{"compound": "dhcp lanthanum", "system": "(0001) facet, 9.1 Å thin film", "method": "PBE", "average nearest-neighbor distance ⟨dNN⟩ [Å]": 3.649, "film thickness measured between the outermost atomic centers [Å]": 5.857, "min. internuclear distance [Å]": 3.649}
{"compound": "ordered TiSi0.5Ge0.5", "space_group": "No. 12", "system": "(010) facet, 5.4 Å thin film", "method": "r2SCAN", "average nearest-neighbor distance ⟨dNN⟩ [Å]": 2.627, "film thickness measured between the outermost atomic centers [Å]": 3.976, "min. internuclear distance [Å]": 2.587}
{"compound": "Hf2ZrSe3Te3", "space_group": "No. 8", "system": "two-dimensional (2D) nanosheet, 1 monolayer", "method": "PBE+D3(BJ)", "average nearest-neighbor distance ⟨dNN⟩ [Å]": 2.734, "thickness between the outermost atoms [Å]": 3.733, "lattice parameter a [Å]": 3.819, "lattice parameter b [Å]": 19.87}
{"compound": "ordered Hf0.5Ti0.5C", "space_group": "No. 59", "system": "(010) facet, 6.8 Å thin film", "method": "PBE", "average nearest-neighbor distance ⟨dNN⟩ [Å]": 2.192, "film thickness measured between the outermost atomic centers [Å]": 4.557, "min. internuclear distance [Å]": 2.107}
{"compound": "Mo-Al compound MoAl5", "space_group": "No. 182", "system": "(10-10) facet, 4.3 Å thin film", "method": "PBE", "average nearest-neighbor distance ⟨dNN⟩ [Å]": 2.651, "film thickness measured between the outermost atomic centers [Å]": 2.978, "min. internuclear distance [Å]": 2.619}
{"compound": "ordered CdS0.8Se0.2", "space_group": "No. 44", "system": "(100) facet, 8.3 Å thin film", "method": "r2SCAN", "average nearest-neighbor distance ⟨dNN⟩ [Å]": 2.503, "film thickness measured between the outermost atomic centers [Å]": 6.990, "min. internuclear distance [Å]": 2.472}
{"compound": "AgPAsI", "space_group": "No. 25", "system": "(110) facet, 11.0 Å thin film", "method": "PBEsol", "remark": "doubtful: the cells may differ in a second way, such as a distortion that only some of them made, so their differences needn't come from the stated change", "average nearest-neighbor distance ⟨dNN⟩ [Å]": 2.475, "film thickness measured between the outermost atomic centers [Å]": 10.34, "min. internuclear distance [Å]": 2.187}
{"compound": "TiMoP2", "space_group": "Imm2", "system": "(010) surface, 4.9 Å film", "method": "r2SCAN", "average nearest-neighbor distance ⟨dNN⟩ [Å]": 2.386, "film thickness measured between the outermost atomic centers [Å]": 3.339, "min. internuclear distance [Å]": 2.320}
{"compound": "Ga3N2As", "space_group": "No. 119", "system": "(100) facet, 3.5 Å thin film", "method": "PBE", "average nearest-neighbor distance ⟨dNN⟩ [Å]": 1.964, "film thickness measured between the outermost atomic centers [Å]": 5.827, "min. internuclear distance [Å]": 1.863}
{"compound": "hafnium niobium carbide HfNbC2", "space_group": "No. 123", "system": "(110) facet, 4.6 Å thin film", "method": "PBE", "average nearest-neighbor distance ⟨dNN⟩ [Å]": 2.198, "film thickness measured between the outermost atomic centers [Å]": 2.289, "min. internuclear distance [Å]": 2.142}
{"compound": "2H-gallium(III) arsenide", "system": "(10-10) facet, 17.5 Å thin film", "method": "PBE", "average nearest-neighbor distance ⟨dNN⟩ [Å]": 2.464, "film thickness measured between the outermost atomic centers [Å]": 15.72, "min. internuclear distance [Å]": 2.390}
{"compound": "L12 ScPd3", "space_group": "No. 221", "system": "(111) facet, 9.1 Å thin film", "method": "PBEsol", "average nearest-neighbor distance ⟨dNN⟩ [Å]": 2.716, "film thickness measured between the outermost atomic centers [Å]": 6.785, "min. internuclear distance [Å]": 2.702}